{"formula": "orthorhombic silver indium hafnium sulfide AgInHfS3", "sg": "Cmcm", "case": "(110) slab, 10.5 Å slab", "xc": "PBEsol", "electron affinity [eV]": 4.44}
{"formula": "Ca2PN3", "sg": "Cmce", "case": "(001) surface, 5.6 Å film", "xc": "r2SCAN+D3(BJ)", "electron affinity [eV]": 1.55}
{"formula": "Na2CdTiO4", "sg": "I-4", "case": "(100) surface, 5.1 Å film", "xc": "r2SCAN", "electron affinity [eV]": 2.44}
{"formula": "rhombohedral cadmium mercury sulfide CdHgS2", "sg": "R-3m", "case": "(10-10) slab, 5.9 Å slab", "xc": "HSE06", "electron affinity [eV]": 3.89}
{"formula": "K2NiF6", "sg": "Fm-3m", "case": "(110) surface, 11.4 Å film", "xc": "PBEsol", "electron affinity [eV]": 6.43}
{"formula": "B4CO4", "sg": "I-4", "case": "(110) surface, 8.1 Å film", "xc": "r2SCAN+D4", "electron affinity [eV]": 2.51}
{"formula": "cubic CsBH4", "sg": "F-43m", "case": "(001) slab, 3.6 Å slab", "xc": "PBEsol", "electron affinity [eV]": 1.01}
{"formula": "orthorhombic Cd2SSe", "sg": "Pmmn", "case": "(010) slab, 11.0 Å slab", "xc": "MS-PBEl", "electron affinity [eV]": 4.72}